Computed values

With r2SCAN-L, we obtain for HfZr₂Se₃TeS₂ (Cm) (remark: doubtful: it includes the strain energy of another functional's geometry) an E_mix (ref. HfZr₂Se₃Te₃ and HfZr₂Se₃S₃, both Cm) of 4.748 meV/atom.